Computed values

Sc3CoC4 (space group Immm) was studied in DFT (r2SCAN), where its √⟨u²⟩ per Cartesian component for Sc at 0 K equals 0.039 Å, its √⟨u²⟩ per Cartesian component for Co at 0 K equals 0.037 Å and its √⟨u²⟩ per Cartesian component for C at 0 K equals 0.053 Å.